Q: What does HSE give for Lu on Hf's site next to W on Hf's site in monoclinic HfO2 (P21/c) (charge 0, spin 1/2, about C1 symmetry, nucleus: Hf with 7 O at 2.04 to 2.32 Å, 3.41 Å from the atom with the most spin) (remark: hardly checked against measurements for such a metal; the isotropic part lacks core polarization)?
A: The A_iso(¹⁷⁷Hf) is 7.05 MHz and the ¹⁷⁷Hf anisotropic hyperfine parameter b (A∥ = a + 2b) is 0.76 MHz.